{"compound": "rhombohedral ScF3", "space_group": "R-3c", "method": "r²SCAN+U+rVV10", "heat of formation [eV atom⁻¹]": -4.26, "measured": "ScF3 (Pm-3m): formation enthalpy -1629.2 kJ/mol (298 K)"}
{"compound": "CrMo2F9 (chromium molybdenum fluoride)", "space_group": "Cmcm", "method": "r²SCAN+U", "heat of formation [eV atom⁻¹]": -2.86}